| Formula | Space group | Case | Method | V/N [Å^3/atom] |
|---|---|---|---|---|
| B4N3P | Pmm2 | +2.4% uniaxial strain along [010] | PET-MAD-S 1.6 (machine-learned potential) | 7.3 |
| RuPt | P4/mmm | - | LDA | 13.8 |
| double perovskite ReSr2LiO6 | Fm-3m | - | MACE-MPA-0 (machine-learned potential) | 12.5 |
| NbP | I4_1md | [110] axis strained uniaxially by -1% | PET-OMAD-S (machine-learned potential) | 15.5 |
| TiSi3O8 | I-42d | ordered I212121 structure | MACE-MPA-0 (machine-learned potential) | 18.8 |
| AlBiO3 | P6_3/mmc | - | r2SCAN | 12.8 |
| CoPdOS | R3m | +1% biaxial strain parallel to (11-20) | PBEsol | 12.6 |
| ordered NiSi0.25Ge0.75 | Pm | -0.75% biaxial strain parallel to (010) | PBEsol | 12.7 |